Simulation summary

Calculations on the 4-formula-unit SrTiO3 perovskite supercell with 3 Ba substituted for Sr (lowest arrangement found, (001) film at +3% biaxial strain, space group Pmm2, pseudocubic axes a ≤ b) with GGA-PBEsol (remark: not checked against measurements; for one orientation of the dopants; omits the quantum motion that keeps real SrTiO3 non-polar; includes local shifts around the defects) yield an average Ti polar off-centering along a of 0.172 Å, a b component of the average Ti polar displacement of 0.172 Å and a mean polar displacement Δ_Ti along c of 0.000 Å.

Calculations on an unsupported 0.67-nm-thick nanosheet with (110) faces, made of rhodium (Fm-3m) (5 atomic layers, with 9.8 H atoms/nm² adsorbed in an ordered layer on the top face, 300 K, current along [001]) with r²SCAN (remark: not checked against measurements; magnetic here, unlike the bulk, perhaps spuriously; functionals differ widely on its moments) yield a width-normalized ballistic conductance at ΔEF = -0.2 eV of 9.23 G₀/nm, a width-normalized ballistic conductance at ΔEF = -0.1 eV of 9.84 G₀/nm, a width-normalized ballistic conductance at ΔEF = +0.1 eV of 9.49 G₀/nm and a width-normalized ballistic conductance at ΔEF = +0.2 eV of 9.89 G₀/nm.

With r2SCAN+rVV10, we obtain for a free-standing (011) slab of polar orthorhombic (Pca21) Hf0.5Zr0.5O2 with 8 cation layers (polar axis c, Hf and Zr in alternate planes, with 1 × (F⁻ added on the positive face and H⁺ added on the negative face) per 37 Å² cell) (remark: not checked against measurements) an average nearest-neighbour bond length in cation plane 1 starting from the polarisation's positive face of 2.075 Å, an average nearest-neighbour bond length in cation plane 2 starting from the polarisation's positive face of 2.134 Å, an average nearest-neighbour bond length in cation plane 3 starting from the polarisation's positive face of 2.143 Å, an average nearest-neighbour bond length in cation plane 4 starting from the polarisation's positive face of 2.140 Å, an average nearest-neighbour bond length in cation plane 5 starting from the polarisation's positive face of 2.138 Å and an average nearest-neighbour bond length in cation plane 6 starting from the polarisation's positive face of 2.137 Å.

With r2SCAN+rVV10, we obtain for an anatase cell of 8 TiO2 units with 1 In and 1 V occupying Ti positions (lowest arrangement found, stress-free, space group Cmm2) (remark: not checked against measurements) an ECoN(In) of 5.8, a maximum displacement of indium atoms from their ideal sites of 0.01 Å, an average V bond length of 1.798 Å, a shortest V–ligand distance of 1.745 Å, an ECoN(V) of 4.9 and a maximum displacement of vanadium atoms from their ideal sites of 0.28 Å.

Calculations on AlN (wurtzite), Mg content 12.5% and Ti content 12.5% of cation sites (stress-free, one quasi-random Al36Mg6Ti6N48 cell, uniform polarization reversal through the layered hexagonal structure) with r2SCAN+rVV10 yield a transition-state cell volume normalised by the number of cation sites of 20.56 Å3, a ratio of lattice constants c/a at the transition state of 1.315 and a calculated band gap (at the transition state) of 1.40 eV.

With rev-vdW-DF2, we obtain for SiF2I adsorbate on Ni-terminated δ-Ni2Si(100) (lattice axes b < a < c) (remark: a bond is so stretched that an adsorbate may be little more than its pieces) a total net Bader charge summed over the adsorbate atoms of 0.05 e, a ΔWF on adsorption, 1.05 nm² per adsorbate of 0.31 eV and an upper end of the adsorbate's harmonic vibrational spectrum of 858 cm^-1.

With transition-state theory on rev-vdW-DF2//r2SCAN+rVV10, we obtain for the reaction [C2H2N3]* + MoO2Cl2 → Cl* + [C2H2N3]MoO2Cl at a full inhibitor layer of 1,2,4-triazole (bound by triazole + NH2* → C2H2N3* + NH3; 3.4 per nm²) on amorphous Si3N4 with 4.3 NH2 and 4.3 NH per nm² (1.16 nm² cell, gas at 10 Pa) (remark: not checked against measurements; an unconfirmed saddle; its edge-sharing tetrahedra may be unusually reactive; one patch of a glass that a learned potential made; the slab has a lower form; with estimated vibrations) a log10 of the surface reaction rate constant relative to the adsorbed state, k in s⁻¹, T = 400 °C of -0.8.

Calculations on the conversion of Rh(acac)(CO) to Rh(SiH2Cl)(acac)Cl(CO) by vapor-phase oxidative addition of SiH2Cl2 (acac: acetylacetonate) with ωB97M-V//ωB97X-D3(BJ) yield a κ_Eckart (highest TS, 100 °C) of 1, a κ_Eckart (highest TS, 200 °C) of 1, a κ_Eckart (highest TS, 300 °C) of 1 and a κ_Eckart (highest TS, 400 °C) of 1.

With GGA-PBEsol, we obtain for ZrO2 in the tetragonal P42/nmc structure with Sc replacing 3.12% of the cations and F replacing 1.56% of the anions (stress-free, one quasi-random Zr31ScO63F cell) (remark: the same calculation in r2SCAN+rVV10 missed its lab check) an energy relative to the polar o-phase (Pca2_1) of 31.2 meV per formula unit.

Calculations on an O atom (in O2; bonded to O, and to As of the surface) of reacted O3 (split into O2 (on As and Ga) and O (on Ga)) on clean GaAs(110) (coverage 0.74 per nm²) with r2SCAN on r2SCAN+rVV10 geometries (remark: other products may be lower; less sure, as electrons probably drifted into a level that the hole pulls down) yield a Q_Bader of O (final state, incl. core-hole charge) of -0.36 e and a screening electrons gained by the adsorbate with the core hole (Bader count, which overstates charge transfer) of 0.77.

With a mean-field microkinetic model on r2SCAN+rVV10//rev-vdW-DF2 (worse than guessing on published processes), we obtain for thermal ALD of Al3Ti on Al-terminated Al3Ti(110) from Ti(N(CH3)2)3Cp, then AlCl3, then H2 (doses: 10 Pa for 2 s then 100 Pa for 10 s then 100 Pa for 10 s, with 5 s purges) (remark: this model missed its lab check; the model has no sink for the precursor's carbon, so any that stays limits growth; saturation is unsure, as dense layers rebuild the surface; etching, with solid AlN favoured; that may be false, as this functional puts deposition too far uphill) a net Al growth per cycle at 400 °C of -0.67 atoms/nm² and a net Ti growth per cycle at 400 °C of -0.22 atoms/nm².

Calculations on parallel-stacked bilayer GaSe halfway between the AbbA BccB and AbbA CaaC stackings (sites lettered from the bottom, anions in capitals, doped by two symmetric gates, carriers at 300 K, atoms held fixed) with r2SCAN+rVV10 (remark: not checked against measurements) yield an electronic free energy relative to AbbA BccB stacking with 3×10¹³ holes per cm² of 14.36 meV per unit cell, an electronic free energy relative to AbbA BccB stacking with 1×10¹³ holes per cm² of 14.04 meV per unit cell, an electronic free energy relative to AbbA BccB stacking with 0.3×10¹³ holes per cm² of 13.85 meV per unit cell, an electronic free energy relative to AbbA BccB stacking with no carriers of 13.77 meV per unit cell, an electronic free energy relative to AbbA BccB stacking with 0.3×10¹³ electrons per cm² of 13.80 meV per unit cell and an electronic free energy relative to AbbA BccB stacking with 1×10¹³ electrons per cm² of 13.87 meV per unit cell.

Calculations on a surface Ru atom (bonded to H and 9 Ru, and to S of the adsorbate; 1.2 Å below the adsorbate-free surface's top heavy atom) beside reacted PhSH (split into C6H5S (on O and Ru) and H (on Ru)) on Ru(0001) slab with an ordered (2×2) overlayer of O adatoms in threefold hcp positions (¼ monolayer) (coverage 0.99 per nm²) with r2SCAN+rVV10 (remark: other products may be lower) yield a bonded Ru–H distance of 1.83 Å, a Ru-Ru bond length (min) of 2.57 Å, a maximum Ru–Ru bond length of 2.78 Å and an interatomic distance of the Ru-S bond (substrate to adsorbate) of 2.36 Å.

Calculations on SiBr* dissociation to Br* and Si* on the Si-terminated (112) surface of tetragonal MoSi2 with r2SCAN+rVV10//rev-vdW-DF2 (remark: not checked against measurements; the surface itself rearranges) yield an energy of reaction with all species adsorbed separately of -0.55 eV.

Calculations on an O atom (bonded to 3 Hf at 1.99 to 2.12 Å; 3.0 Å from the defect's centre; 4.3 Å into the monoclinic HfO2(001) from the electrode's outer plane) at Al on Hf's site (2.8 Å into the monoclinic HfO2(001) from the electrode's outer plane) in a stack of monoclinic HfO2(001) between Ti3AlC(001) electrodes with PBEsol ΔSCF on r2SCAN geometries (remark: atoms' shifts narrowly missed their lab check; one small model of the interface; the stack's own moments are left out; the shift's zero is unsure by a few tenths of an eV) yield an O 1s BE shift (zero at the mean line of defect-free monoclinic HfO2(001), 3–5.5 Å from the metal) of -0.43 eV, an initial-state binding-energy shift ΔE_init of O 1s w.r.t. the site average in pristine m-HfO2(001) at a distance of 3 to 5.5 Å from the metal of -0.50 eV and a final-state binding-energy shift ΔE_final of O 1s w.r.t. the site average in pristine m-HfO2(001) at a distance of 3 to 5.5 Å from the metal of 0.07 eV.

Calculations on an O atom (bonded to 1 In, 1 Ga and 1 Zn; to 2 In, 1 Ga and 1 Zn without the defect; 3.72 Å from the defect) at an O vacancy holding one H (charge +1; as H on metal; the missing O was bonded to 2 In and 1 Ga; nearest metals Ga at 1.8 Å, In at 2.3 Å, In at 2.4 Å, Ga at 3.3 Å and In at 3.4 Å) in InGaZnO4 in a low-density amorphous state at 5.24 g/cm³ with r²SCAN (remark: such values missed their lab check; a learned potential made the glass) yield an oxygen-17 quadrupolar coupling C_Q of -4.30 MHz and a ηQ of 0.35.

With HSE06 on r2SCAN+rVV10 geometries, we obtain for 2H-WS2 (space group P63/mmc) doped with 2.3×10²¹ cm⁻³ vanadium occupying 12.5% of the tungsten sites (bulk layered crystal, periodic array of neutral dopants, at the undoped r2SCAN+rVV10 lattice, no spin-orbit coupling) (remark: this method missed its lab check) a c-axis optical effective mass of the pure host with the Fermi level rigidly shifted to give the same hole density of 1.11 m_0 and an optical effective mass perpendicular to the c axis of the undoped host in the rigid-band approximation at the same hole concentration of 0.677 m_0.

Calculations on the reaction MoO2Cl2 → MoO2Cl* + Cl* (dissociative adsorption) on clean InAs(110) (1.57 nm² cell) with r2SCAN+rVV10 yield a zero-point vibrational contribution to the activation energy out of the adsorbed precursor state of 0.00 eV, a ZPE correction to the transition state energy, referenced to the separated reactants of 0.00 eV, a zero-point vibrational energy (ZPVE) correction to the adsorption energy of the reactant before it reacts of 0.01 eV and a ZPE contribution to the overall reaction energy, from the separated reactants to the product of 0.00 eV.

With optB88-vdW//rev-vdW-DF2, we obtain for the reaction SiH2Cl* → SiH2* + Cl* on Si-terminated TiSi(210) (axes b < c < a) (remark: the same calculation in rev-vdW-DF2 missed its lab check) a forward barrier Ea,fwd, referenced to the adsorbed reactant of 0.05 eV.

With HSE, we obtain for Si on Hf's site in HfSiO4 (I41/amd) (charge +1, spin 1/2, about C1 symmetry, nucleus: O with 1 Si at 1.63 Å and 2 Hf at 2.13 to 2.23 Å, 2.67 Å from the atom with the most spin) (remark: a lower, rearranged state exists) an isotropic ¹⁷O hyperfine constant A_iso of -5.42 MHz, a ¹⁷O anisotropic HFCC A_aniso (A∥ = A_iso + 2A_aniso) of -7.24 MHz, a ¹⁷O quadrupolar coupling constant CQ of -2.58 MHz, a quadrupolar asymmetry parameter ηQ of 0.79, an atomic spin population (Voronoi partitioning) of 0.039 electrons and a s contribution to the site's PAW-sphere spin magnetisation of 0.001 electrons.

Calculations on the reaction [C4H10O3P]* + Ru(tmm)(CO)3 → [C4H10O3P]Ru(tmm)(CO)2* + CO (Ru(tmm)(CO)3 = tricarbonyl(trimethylenemethane)ruthenium) at a full inhibitor layer of butylphosphonic acid (bound by BuPO3H2 → PC4H10O3* + ½ H2; 5.6 per nm²) on clean TiN(100) (1.78 nm² cell, gas at 10 Pa) with transition-state theory on rev-vdW-DF2//r2SCAN+rVV10 (remark: not checked against measurements; from a constrained structure, not a true saddle; its electronic state is in doubt; the final products' energy is unknown; with estimated vibrations) yield a base-10 logarithm of the per-site net rate in s⁻¹ at 150 °C, assuming no competing reactions of -111.5, a base-10 logarithm of the per-site net rate in s⁻¹ at 250 °C, assuming no competing reactions of -90.6 and a base-10 logarithm of the per-site net rate in s⁻¹ at 350 °C, assuming no competing reactions of -76.4.

Calculations on Sb-doped 4H-SiC (P6₃mc, 3.0×10²¹ cm⁻³, 6.25% of C sites substituted) (periodic array of neutral dopants, site beside 4 Si (hexagonal), at the undoped r2SCAN lattice, site symmetry 3m, no spin-orbit coupling) with r²SCAN (remark: not checked against measurements; another form is close in energy, and other methods may prefer it; the valence band edge is ill-defined) yield a calculated mean energy of the third-lowest minority-spin impurity band in the gap (above the valence band edge) of 2.14 eV, a calculated bottom of the third-lowest minority-spin impurity band in the gap (above the valence band edge) of 1.66 eV, a calculated top of the third-lowest minority-spin impurity band in the gap (above the valence band edge) of 2.62 eV, a filling of the third-lowest minority-spin impurity band in the gap of 17 %, a share on Sb of the third-lowest minority-spin impurity band in the gap of 18 % and a share on Sb's neighbors of the third-lowest minority-spin impurity band in the gap of 29 %.

Calculations on MgIn3 (Pm-3m) with PBEsol + Boltzmann transport with electron-phonon scattering (remark: the same calculation in r2SCAN missed its lab check) yield a phonon-limited electrical resistivity at 295 K of 7.41 μΩ·cm and an electron mean free path λ at 295 K, from the ρλ product and the phonon-limited resistivity of 12.6 nm.

Calculations on Mg on C's site in C (Fd-3m) (charge 0, spin 1, about C3v symmetry, nucleus: C with 4 C at 1.49 to 1.56 Å, 1.49 Å from the atom with the most spin, mean of 6 alike) with r2SCAN on HSE06 geometries yield an atomic spin population (Voronoi partitioning) of 0.007 electrons.